DFT results

When Fe2CrGe (F-43m) is calculated with r2SCAN meta-GGA, the reflectance at a wavelength of 450 nm is 46 %, the reflectance at a wavelength of 550 nm is 49 %, the reflectance at a wavelength of 633 nm is 55 % and the reflectance at a wavelength of 650 nm is 57 %.

We ran r2SCAN meta-GGA on LaRuAl (Pnma) and found that its reflectance at a wavelength of 450 nm is 59 %, its reflectance at a wavelength of 550 nm is 59 %, its reflectance at a wavelength of 633 nm is 60 % and its reflectance at a wavelength of 650 nm is 60 %.